| Compound | Case | Method | Remark | Activation barrier (from the adsorbed state) [eV] | Transition-state energy (relative to the separated reactants) [eV] |
|---|---|---|---|---|---|
| α-quartz SiO$_{2}$(10-10) at 7.6 vicinal silanol groups/nm² | etch step (*O)3Si(OH) + HF(g) → (*O)2SiF(OH) + *OH (HF breaking the Si-O back bond), 1.31 nm² supercell | HSE06-D3(BJ)//r²SCAN+rVV10 with a ωB97M-V cluster correction | r2SCAN+rVV10 missed its lab check on barriers | 2.06 | 1.42 |